When the reactant complex of the gas-phase reaction Hf(N(CH3)2)3Cp + HOSiH2OSiH2OH → Hf(OSiH2OSiH2OH)(N(CH3)2)2Cp + HN(CH3)2 (singlet; path: direct proton transfer from the second OH; second reactant: a molecular model of a pair of neighbouring silanols; surface modeled: silica) is calculated with ωB97M-V//ωB97X-D3(BJ) (remark: not checked against measurements), the 298 K enthalpy referenced to the isolated reactants is -83.6 kJ mol⁻¹. When the cleavage of the Si–O bond in Si(OH)3-OH by aqueous HF2⁻ (with 4 extra explicit water molecules and 1 M etchant, via an associative route) is calculated with ωB97M-V/SMD//B3LYP-D4 (remark: this method missed its lab check; in ωB97M-V/SMD it lies below a neighboring minimum, so is no barrier from that side), the Gibbs free energy change from the isolated reactants to the second transition state (hydrogen transfer) at 25 °C is 28.5 kJ mol⁻¹. We ran PBEsol on polar orthorhombic (Pca21) ZrO2 with uncompensated vacancies on 3.12% of the O sites ((001) film at +2% biaxial strain, Zr32O62 cell, lowest unconstrained path found for polarization reversal in 32 formula units) (remark: not checked against measurements; the path passes a structure below both polar states; a path that begins at a vacancy wasn't tried) and found that its barrier height for polarization switching is 17.1 meV per formula unit. We ran PBEsol ΔSCF on r2SCAN+rVV10 geometries on a C atom (bonded to H and 2 C, and to Ga of the surface) of intact adsorbed MgCp2 on bare GaAs(110) (coverage 0.74 per nm²) (remark: its lab check passed, but had no case like this; partly dissociated, with a bond stretched by over 18%) and found that its C 1s binding energy (referenced to the vacuum level of the adsorbate-free surface, calibrated to one measured line) is 289.06 eV. When an O atom (bonded to 3 Ga at 1.82 to 2.03 Å) in amorphous ternary oxide containing gallium and zinc in a mole ratio of 2 to 1 (pristine, quenched model 3) is calculated with r2SCAN with semicore states (remark: such values missed their lab check; a learned potential made the glass; the sign means little, as η is near 1), the C_Q(¹⁷O) is 3.76 MHz. When wurtzite-type GaN with lutetium substituted on 33.3% of the cation sites ((0001) film, +2% epitaxial strain, one Ga32Lu16N48 SQS supercell) is calculated with r2SCAN+rVV10 (remark: not checked against measurements), the static dielectric constant perpendicular to c at fixed strain is 10.99 and the ε_33^S (static) is 14.48. When an isolated W adatom at the B-type step (triangular microfacet) on Re(0001) is calculated with RPBE, the E(step foot) − E(terrace) is -0.770 eV. When a surface Si atom (bonded to 4 N; 0.3 Å below the adsorbate-free surface's top heavy atom) beside reacted MoF6 (split into F3Mo (on N) and 3 × F (on Si)) on bare β-Si3N4(0001) (coverage 0.67 per nm²) is calculated with HSE06 ΔSCF on r2SCAN+rVV10 geometries (remark: its lab check passed, but had no case like this; the surface is metastable, as it has a lower form; other products may be lower), the Si 2p3/2 binding energy (referenced to the vacuum level of the adsorbate-free surface, calibrated to one measured line) is 107.55 eV and the binding energy offset of the silicon 2p3/2 photoemission peak from the substrate's own peak is 0.73 eV. When a bilayer of boron phosphide on MoSSe (Se-Mo-S from the bottom) in AbA Bc stacking (sites labeled bottom to top, uppercase for anions and lowercase for cations, strained to the same lattice parameter) is calculated with LDA (remark: not checked against measurements), the d_int (distance between the layers' facing atomic planes) is 3.164 angstrom, the change in electrostatic potential from the bottom vacuum to the top vacuum is -466.7 mV, the rigid-layer shear (C) mode frequency is 30.2 cm^-1 and the interlayer breathing mode frequency in the rigid-layer approximation is 59.7 cm^-1. We ran PBE0-D3(BJ)//ωB97X-D3(BJ) on the gas-phase dissociation SeMe(OtBu) → SeMe + OtBu (remark: not checked against measurements) and found that its bond dissociation energy D_0 is 2.19 eV. When an O atom (bonded to 3 In; 3.16 Å from the defect) at interstitial H (charge -1; as H on metal; nearest metals Ga at 1.7 Å, Ga at 2.0 Å, In at 3.1 Å, In at 3.1 Å and In at 3.3 Å) in amorphous ternary oxide containing indium and gallium in a mole ratio of 1 to 1 is calculated with HSE06 on r2SCAN geometries (remark: such values missed their lab check; a learned potential made the glass; usually not the lowest form at this charge), the C_Q(¹⁷O) is 6.38 MHz. We ran r2SCAN on Zr solute at the Σ5(310)[001] STGB in fcc Rh (Rh substitutional site, 0.6 Å off the boundary plane, 1 solute/0.91 nm²) (remark: this method missed its lab check) and found that its segregation energy relative to a substitutional site in bulk Rh (negative = favorable segregation) is 0.10 eV.